Computed values

[rev-vdW-DF2] α-cristobalite SiO2(101) with 4.9 single silanols per nm², band of the C-H stretch of CH bonded to two O (one mode per cell) at the reacting site after the step O-HfCl3* + HCOOH → O-HfCl2(O2CH)* + HCl (earlier: HfCl4 binds at O-H and loses Cl as HCl), 1.6 nm² cell (remark: the product may have lower forms): mean length of the stretching bonds = 1.106 Å